First-principles data

β-Ga$_{2}$O$_{3}$ (space group C2/m, no. 12), (100)-oriented surface, thickness t = 11.9 Å by PBEsol -> γ$_{surf}$ 0.60 J/m²
TlBiS$_{2}$ (space group R$\bar{3}$m, no. 166), S-site P, 7.14% P-doped, under +1.5% (0001) epitaxial strain by PBE -> theoretical maximum gap around the Fermi energy 0.325 eV, theoretical energy separation between the highest filled and lowest empty states 0.000 eV; vs observed: undoped TlBiS2 (R-3m): band gap = 0.4 eV